Simulation summary

When an O vacancy near the interface of monoclinic HfO2(001) on amorphous SiO2 (6.2 Å into the amorphous SiO2 from interface 2, at a site bonded to 2 Si) is calculated with HSE06 (remark: one site in one model; a metastable level; includes a wider rearrangement of the stack; not converged with the cell's size; this method missed its lab check), the defect level (+2/+1) measured from the valence band edge of monoclinic HfO<sub>2</sub> is 3.25 eV, the (+2/+1) charge transition level below the CBM of monoclinic HfO<sub>2</sub> is 2.43 eV, the E(+2/+1) − E<sub>V</sub>, with E<sub>V</sub> of amorphous SiO<sub>2</sub> is 3.85 eV and the thermodynamic transition level (+2/+1), energy below the conduction band minimum of amorphous SiO<sub>2</sub> is 3.62 eV.